Calculated properties

Compound  Symmetry  Functional  Remark  Heat of formation [eV/atom]
tetragonal CaHf₂O₆Sr  I4̄2m, No. 121  BLYP  doubtful: it includes the strain energy of another functional's geometry  -3.5
orthorhombic BiCr₄LiO₈  Imm2, No. 44  GGA-PBEsol  -  -1.9
trigonal Cd₄Hg₂SeTe₅  P3m1, No. 156  GGA-PBEsol  -  -0.3
hexagonal PtSSe  P6₃mc, No. 186  optB88-vdW  -  0.0
hexagonal CuNi₂Sn  P6̄m2, No. 187  GGA-PBE  -  0.2
rhombohedral Nb₆P₇Ta  R3̄m, No. 166  r2SCAN+SOC  doubtful: it includes the strain energy of another functional's geometry  -0.7
monoclinic O₅SbTa  Pm, No. 6  LDA  -  -2.4
trigonal AlCu₂GaO₄  P3̄m1, No. 164  RPBE  -  -1.5
orthorhombic CaHf₂O₆Pb  Amm2, No. 38  LDA  doubtful: it includes the strain energy of another functional's geometry  -3.3
tetragonal MoO₆W  P4/mmm, No. 123  GGA-PBE  -  -2.0
cubic Fe₇Zn₁₆Zr₆  Fm3̄m, No. 225  GGA-PBE  -  -0.1
orthorhombic N₅Sc₃Y₂  Immm, No. 71  GGA-PBEsol  -  -2.0
tetragonal Ba₂GaO₆Sb  P4/mmm, No. 123  WC  doubtful: it includes the strain energy of another functional's geometry  -2.2
Pt2NiIn  C2/m  GGA-PBE  doubtful: it includes the strain energy of another functional's geometry  -0.2
rhombohedral N₅NbZr₄  R3̄m, No. 166  LDA  doubtful: it includes the strain energy of another functional's geometry  -2.0
HfSnO4  P-421m  MACE-MPA-0 (machine-learned potential)  -  -2.7
cubic F₆GaK₃  Fm3̄m, No. 225  GGA-PBEsol  -  -2.8
orthorhombic Br₃CsPb  Amm2, No. 38  PET-OMAD-S (machine-learned potential)  -  -1.4
orthorhombic Ge₂MgO₄  Imma, No. 74  MACE-MPA-0 (machine-learned potential)  -  -1.9
Mg3Sn  Pm-3m  GGA-PBEsol  -  -0.2
GaAlNP  P3m1  PET-OMat-S (machine-learned potential)  -  -0.4
BaSrIn2O5  Cc  SevenNet-0 (machine-learned potential)  -  -2.1
cubic BiH₆In  Fm3̄m, No. 225  PET-OMAD-S (machine-learned potential)  -  0.4
CrNbO4  Cmmm  PW91  doubtful: it includes the strain energy of another functional's geometry  -2.4